Computed values

We ran ωB97M-V//ωB97X-D3(BJ) on the gas-phase ligand exchange Ni(acac)2 + SiH(CH3)3 → NiH(acac) + Si(CH3)3(OC(CH3)(CHC(CH3)(O))) (acac: acetylacetonate) and found that its Eckart-barrier tunneling enhancement factor at the highest saddle point at 100 °C is 1, its Eckart-barrier tunneling enhancement factor at the highest saddle point at 200 °C is 1, its Eckart-barrier tunneling enhancement factor at the highest saddle point at 300 °C is 1 and its Eckart-barrier tunneling enhancement factor at the highest saddle point at 400 °C is 1.

We ran ωB97M-V//ωB97X-D3(BJ) on the gas-phase reaction Hf(MeCp)2(CH3)2 + SiF(OH)(OSiH3)2 → Hf(OSiF(OSiH3)2)(MeCp)2(CH3) + CH4 (second reactant: a molecular model of a silanol beside a fluoride; surface modeled: silica) and found that its Eckart-barrier tunneling enhancement factor at the highest saddle point at 100 °C is 1.1, its Eckart-barrier tunneling enhancement factor at the highest saddle point at 200 °C is 1, its Eckart-barrier tunneling enhancement factor at the highest saddle point at 300 °C is 1 and its Eckart-barrier tunneling enhancement factor at the highest saddle point at 400 °C is 1.

When the vapor-phase conversion of CoH(PF3)3 into CoH(SiH2Cl)Cl(PF3)3 via SiH2Cl2 oxidative addition is calculated with ωB97M-V//ωB97X-D3(BJ), the Eckart-barrier tunneling enhancement factor at the highest saddle point at 100 °C is 1, the Eckart-barrier tunneling enhancement factor at the highest saddle point at 200 °C is 1, the Eckart-barrier tunneling enhancement factor at the highest saddle point at 300 °C is 1 and the Eckart-barrier tunneling enhancement factor at the highest saddle point at 400 °C is 1.

We ran ωB97M-V//ωB97X-D3(BJ) on the reaction of VOCl3 with HCOOH to form VO(HCOO)Cl2 and HCl in the gas phase and found that its Eckart-barrier tunneling enhancement factor at the highest saddle point at 100 °C is 1, its Eckart-barrier tunneling enhancement factor at the highest saddle point at 200 °C is 1, its Eckart-barrier tunneling enhancement factor at the highest saddle point at 300 °C is 1 and its Eckart-barrier tunneling enhancement factor at the highest saddle point at 400 °C is 1.

When the addition reaction RuOF4 + SiH2Cl2 → Ru(SiH2ClO)ClF4 in the gas phase is calculated with ωB97M-V//ωB97X-D3(BJ) (remark: spin-contaminated), the Eckart tunneling correction factor for the highest transition state on the singlet pathway at 100 °C is 1, the Eckart tunneling correction factor for the highest transition state on the singlet pathway at 200 °C is 1, the Eckart tunneling correction factor for the highest transition state on the singlet pathway at 300 °C is 1 and the Eckart tunneling correction factor for the highest transition state on the singlet pathway at 400 °C is 1.

We ran ωB97M-V//ωB97X-D3(BJ) on the gas-phase silylation Cu(P(CH3)3)(acac) + Si2H6 → Cu(P(CH3)3)(SiH3) + SiH3OC(CH3)(CHC(CH3)(O)) (acac: acetylacetonate) and found that its Eckart-barrier tunneling enhancement factor at the highest saddle point at 100 °C is 1, its Eckart-barrier tunneling enhancement factor at the highest saddle point at 200 °C is 1, its Eckart-barrier tunneling enhancement factor at the highest saddle point at 300 °C is 1 and its Eckart-barrier tunneling enhancement factor at the highest saddle point at 400 °C is 1.

We ran ωB97M-V//ωB97X-D3(BJ) on the vapor-phase conversion of Mo(C6H6)(CO)2 into MoH(C6H6)Cl(CO)2 via HCl oxidative addition and found that its Eckart-barrier tunneling enhancement factor at the highest saddle point at 100 °C is 1, its Eckart-barrier tunneling enhancement factor at the highest saddle point at 200 °C is 1, its Eckart-barrier tunneling enhancement factor at the highest saddle point at 300 °C is 1 and its Eckart-barrier tunneling enhancement factor at the highest saddle point at 400 °C is 1.

When the gas-phase abstraction Ir(acac)(cod) + CH3 → Ir(CH3C(O)CHC(CH2)O)(cod) + CH4 (acac: acetylacetonate, cod: 1,5-cyclooctadiene) is calculated with ωB97M-V//ωB97X-D3(BJ), the Eckart-barrier tunneling enhancement factor at the highest saddle point at 100 °C is 7.4, the Eckart-barrier tunneling enhancement factor at the highest saddle point at 200 °C is 3.2, the Eckart-barrier tunneling enhancement factor at the highest saddle point at 300 °C is 2.2 and the Eckart-barrier tunneling enhancement factor at the highest saddle point at 400 °C is 1.8.